First-principles data

According to rev-vdW-DF2 on r2SCAN+rVV10 geometries, Cd adatom on free-standing O-doped 1H-WSe2 monolayer (one upper-face Se replaced by O) (remark: the same calculation in r2SCAN+rVV10 missed its lab check) has a binding energy (at its deepest site, against the free atom, positive if bound) of 0.30 eV, an energy relative to the free atom (at the transition state for passing through) of 5.75 eV, an energy relative to an adatom on the pristine sheet (at its deepest site) of -0.14 eV and an energy relative to an adatom on the pristine sheet (at the transition state for passing through) of 5.91 eV.
According to CCSD(T)//ωB97X-D3(BJ), the gas-phase dissociative electron attachment e⁻ + TiCp(NH2)2 → TiCp(NH2) + NH2⁻ (remark: not checked against measurements) has a thermochemical threshold energy at 0 K of 3.30 eV.
According to r2SCAN on r2SCAN+rVV10 geometries, a surface Si atom (bonded to Si and 2 Ge, and to C of the adsorbate; 2.0 Å below the adsorbate-free surface's top heavy atom) beside reacted AlMe3 (split into C2H6AlCl (with Cl from the slab, on Cl) and CH3 (on Si)) on chlorine-passivated Si0.5Ge0.5(100)-2×1 surface (one Cl on each dimer atom) (surface concentration Γ = 0.82 nm⁻²) (remark: one random arrangement of the alloy; other products may be lower) has a Bader charge of Si (ground state) of 1.10 e and a Bader charge of Si (with the core hole, counting its charge) of -0.20 e.
According to PBE0-D3(BJ)/SMD//B3LYP-D4, the aqueous cleavage of the Si-O bond of Si(OSiH3)(OH)2-OH (a cluster model of SiO2) by HF with H3PO4 (3 further explicit waters, etchant at 1 mol/L, its parts already together, associative path) (remark: this method missed its lab check) has a Gibbs energy of the reactant complex relative to the separated reactants (25 °C) of 14.9 kJ/mol, a Gibbs energy of the first transition state relative to the separated reactants (Si-F forms and H transfer, 25 °C) of 54.5 kJ/mol, a Gibbs energy of the first intermediate relative to the separated reactants (adduct, 25 °C) of 32.0 kJ/mol, a Gibbs energy of the second transition state relative to the separated reactants (H transfer, 25 °C) of 34.2 kJ/mol, a Gibbs energy of the second intermediate relative to the separated reactants (adduct, 25 °C) of 34.7 kJ/mol and a Gibbs energy of the third transition state relative to the separated reactants (Si-O breaks, 25 °C) of 46.0 kJ/mol.